Computed values

Crystal & Space group & Case & Theory & Remark & Result \\
\hline
hexagonal Ti & P6₃/mmc, hexagonal & Mnᵢ diffusion & PBEsol on r2SCAN geometries & not checked against measurements; activation energies built on it missed their lab check & diffusion barrier along [001] 0.14 eV; Em (3D) 0.42 eV \\
amorphous SiO2 with 4.1 OH per nm² & - & reaction O-H* + Ru(EtCp)2 → O-Ru(EtCp)* + EtCpH (Ru(EtCp)2 = bis(ethylcyclopentadienyl)ruthenium) at a full inhibitor layer of butanoic acid (bound by nPrCOOH + OH* → C4H7O2* + H2O; 3.4 per nm²), 1.45 nm² cell & r2SCAN+rVV10 & one patch of a glass that a learned potential made; the slab has a lower form & qB(reacting O, TS) from Bader charge analysis -1.45 e; qB(reacting H, TS) from Bader charge analysis 0.41 e; qB(reacting Ru, TS) from Bader charge analysis 0.78 e; qB(reacting C, TS) from Bader charge analysis -0.20 e \\
monoclinic Sn₂Cu₂Ca & C2/m, monoclinic & r2SCAN-relaxed structure, b < c < a & HSE06 & - & ρλ product (constant mean free path, from the direction-averaged conductivity) 15.2 ×10⁻¹⁶ Ω m² \\
pristine Cu(111) & - & ordered monolayer of the thiol C11H24OS (R-SH → RS* + ½ H2, R = 11-hydroxyundecyl), grafting density 4.55 molecules/nm², 1 per simulation cell & rev-vdW-DF2 & this kind of calculation missed its lab check; without the metal adatoms that real thiolates bind & film thickness from the topmost atom of the uncoated substrate to the topmost atom of the monolayer, ignoring hydrogen 13.9 Å \\
the reaction N2* → 2 N* on Rh(111) precovered with 7.0 Cl per nm² & - & 1.01 nm² cell & RPBE//rev-vdW-DF2 & not checked against measurements & reaction energy for separately adsorbed reactants and products 1.95 eV \\
amorphous Si₂N₂O (1.7 NH₂/nm², 3.4 OH/nm², 3.4 NH/nm²) & - & reaction O-[C3H9Si]* + MoCl5 → O-MoCl4* + [C3H9Si]Cl at a full inhibitor layer of (dimethylamino)trimethylsilane (bound by SiMe3(NMe2) + H* → SiC3H9* + C2H7N; 2.5 per nm²), 1.18 nm² supercell & rev-vdW-DF2//r2SCAN+rVV10 & not checked against measurements; from a constrained structure, not a true saddle; its edge-sharing tetrahedra may be unusually reactive; one patch of a glass that a learned potential made; the slab has a lower form & saddle-point energy relative to the isolated reactants 1.47 eV; activation barrier relative to the adsorbed state 2.00 eV \\
interstitial N at a Σ9 (221)[1-10] symmetric tilt grain boundary in CsCl-prototype RuAl & - & solute coverage of one atom per 0.80 nm² & r2SCAN & not checked against measurements & Rice-Wang embrittlement energy per solute atom, signed negative for embrittlers and positive for cohesion enhancers, solute at its lowest-energy site on either fracture surface -0.55 eV; W_sep(segregated) − W_sep(clean), solute at the lowest-energy site on either fracture surface -0.11 J m-2; solute segregation energy to the free surface of RuAl, interstitial bulk reference, most favourable site on either fracture surface (negative favours segregation) -1.20 eV \\
a-In–Ga–Zn–O with cation ratio In:Ga:Zn = 4:2:3 & - & O atom (bonded to 1 Ga and 2 Zn at 1.82 to 1.96 Å), quenched structure 4, no defects & r2SCAN & such values missed their lab check; a learned potential made the glass & ¹⁷O quadrupolar coupling constant C_Q 5.79 MHz; EFG asymmetry parameter η 0.18 \\
F substituting for one W atom at a depth of 2.2 Å in W(110) & - & - & rev-vdW-DF2 & this method missed its lab check on pure metals & E_sub (F from HF(g) − ½H₂(g), W to W(s)) 4.07 eV; E_seg (vs. equivalent site 4.4 Å deep, negative when this site is preferred) -0.54 eV \\
S_Hf defect in a free-standing 1T-HfS₂ monolayer & - & - & r2SCAN+rVV10 & not checked against measurements & formation energy when neutral (from α-S and hcp Hf) 7.08 eV; ΔEf, neutral charge state, Hf-rich conditions 9.69 eV; ΔEf, neutral charge state, S-rich conditions 1.87 eV \\
CoSi2 & - & A step (close-packed, with a square microfacet) on the (111) surface, fluorite structure, unreconstructed, terrace ending in a whole Si-Co-Si layer, one layer high, from the vicinal (335) surface with terraces 11.9 Å wide, third lowest-energy edge termination in PBEsol at midway chemical potentials, whose least coordinated atom is Co with 4 neighbours, with 1 fewer Si atom per period than the crystal and its terraces would have & RPBE on rescaled PBEsol geometries & the same calculation in r2SCAN+rVV10 missed its lab check & ledge energy per edge period with μ at the mean of its pure-element bounds 1143 meV; formation energy per unit length of step edge (chemical potentials centered between the pure-element bounds) 300.1 meV/Å; step formation energy per period in the Co-rich limit (μ_Co of pure Co) 825 meV; step formation energy per period in the Si-rich limit (μ_Si of pure Si) 1461 meV \\
a-In–Ga–Zn–O with cation ratio In:Ga:Zn = 2:1:1 & - & O atom (bonded to 4 In; 3.02 Å from the defect) at interstitial H (charge +1; as a hydroxyl; nearest metals In at 2.6 Å, Ga at 2.6 Å, In at 2.6 Å, Ga at 2.6 Å and In at 2.9 Å) & r2SCAN & not checked against measurements; a learned potential made the glass; includes a lasting rearrangement of the glass; without the cell's charged background, about 0.2 eV higher per unit of positive charge; with the core hole its sign may differ & initial-state O 1s binding energy relative to the average for oxygen in the defect-free film 0.09 eV; initial-state contribution to the O 1s binding energy shift, referenced to the same atom with no defect present 0.01 eV \\
gas-phase ion-pair formation e⁻ + TiCp(NMe2)3 → Ti(NMe2)3⁺ + Cp⁻ + e⁻ & - & - & B2GP-PLYP-D3(BJ)//ωB97X-D3(BJ) & not checked against measurements & thermochemical reaction threshold ΔE(0 K) 7.22 eV \\
the reaction Mo((CH3)3CN)2(N(CH3)2)2* → Mo((CH3)3CN)2(CH3NCH2)(N(CH3)2)* + H* on Mo(110) precovered with 1.1 (CH3)3CN per nm² & - & 1.75 nm² cell & optB88-vdW//rev-vdW-DF2 & the same calculation in rev-vdW-DF2 missed its lab check on clean surfaces' barriers; an adsorbed state may be short-lived & Ea from the adsorbed reactant 0.45 eV \\
zb-Al₀.₈₃Sc₀.₁₇N:In with In on 4.17% of cation sites & - & fully relaxed Al₃₈Sc₈In₂N₄₈ supercell, one special quasi-random structure & PBEsol & not checked against measurements & unit-cell dimension a 4.479 Å \\
a-Hf₂Si₂O₅N₂ & - & reaction Hf-N + NH3 → Hf-NH2 + H-N of one molecule with one Hf-N bond, attack on Hf bonded to 4 O and 2 N, cleaving one typical 2.38 Å bond to N that carries 2 Si and 2 Hf, at 94°, 96° and 141° to that bond & r2SCAN on r2SCAN+rVV10 geometries & the same calculation in r2SCAN+rVV10 missed its lab check on reaction energies; a learned potential made the glass; other bonds change too; the search is unsure in glasses with a metal & reaction energy relative to the gas-phase molecule and the pristine glass (negative = exothermic) 0.97 eV \\